Calculated properties

Task: estimate the r²SCAN result for Mn3FeBe2B4 (Amm2).
Answer: formation energy from the elements -0.36 eV atom⁻¹

Task: estimate the r2SCAN+rVV10 result for a (10-1) slab of NbVS6 (niobium vanadium sulfide) (#6) (remark: may be polar).
Answer: surface energy σ 0.34 J m-2

Task: estimate the r²SCAN result for NaTaWN4 (sodium tantalum tungsten nitride) (#82).
Answer: formation energy from the elements -0.76 eV atom⁻¹

Q: What does HSE06 give for TiW6O2N10 (#12)?
A: The formation energy from the elements is -0.74 eV atom⁻¹.

Task: estimate the r²SCAN result for NaFe4Sb12 (Cm).
Answer: magnetization M 0.00 μ_B/atom

Q: What does r²SCAN give for SrScO (strontium scandium oxide) (#63)?
A: The formation energy from the elements is -2.09 eV atom⁻¹.

Task: estimate the anisotropic Eliashberg theory in r2SCAN result for alpha-MoB.
Answer: superconducting transition temperature from anisotropic Eliashberg theory with the r2SCAN functional 0.7 K

Q: What does r²SCAN give for a (10-11) slab of HfW4C5 (hafnium tungsten carbide) (#194)?
A: The surface energy σ is 3.42 J m-2.

Task: estimate the r²SCAN result for Hf3N4 (hafnium nitride) (#12).
Answer: formation energy from the elements -1.85 eV atom⁻¹

Q: What does r²SCAN give for LiCaSb (lithium calcium antimonide) (#129)?
A: The formation energy from the elements is -1.09 eV atom⁻¹.

Task: estimate the GGA-PBEsol result for Ta2MoFe6 intermetallic (#166).
Answer: bulk elastic modulus 245 GPa

Task: estimate the r²SCAN result for MgAl2O4 (magnesium aluminum oxide) (#65).
Answer: shear modulus μ 75 GPa and Young modulus 194 GPa
Measurements on MgAl2O4 (spinel, Fd-3m) find a shear modulus of 108 GPa (single crystal, 298 K, Hill average from single-crystal elastic constants) and a Young's modulus of 271 GPa (ceramic).

Task: estimate the r²SCAN result for GdIrO3 (Imma).
Answer: mass density 10.00 g/cc

Q: What does r²SCAN give for Fe5Co3 intermetallic (#127)?
A: The maximum local magnetic moment is 3.04 Bohr magnetons, the μ_0M_s is 2.45 T, the unsigned degree of spin polarisation at EF is 3 % and the energy of the lowest non-ferromagnetic order relative to the ferromagnetic state is 107 meV per magnetic atom.

Task: estimate the r2SCAN+rVV10 result for MoAgAsS (#164).
Answer: mean atomic volume 18.6 Å³ per atom

Task: estimate the r²SCAN result for Ti2C (titanium carbide) (#164).
Answer: magnetization M 0.00 μ_B/atom